Formula	Theory	Remark	Result
migration of F atoms through the bulk rhodium lattice	r2SCAN+rVV10	the same calculation in r2SCAN missed its lab check	energy of the substitutional F above the most stable state of F there 0.00 eV; energy of the pair of substitutional F and a vacancy on Rh sites above the most stable state of F there 0.87 eV; energy of the interstitial F above the most stable state of F there 1.47 eV
F diffusion along the fcc Cu Σ3[1-10](111) STGB	RPBE	the same calculation in r2SCAN missed its lab check	energy of the substitutional F above the most stable state of F there 0.00 eV; energy of the pair of substitutional F and a vacancy on Cu sites above the most stable state of F there 0.39 eV; energy of the interstitial F above the most stable state of F there 0.82 eV
F diffusion along a Σ9 symmetric tilt grain boundary in bcc W with (221) boundary plane and [1-10] tilt axis	PBEsol	the same calculation in r2SCAN missed its lab check	energy of the substitutional F above the most stable state of F there 0.00 eV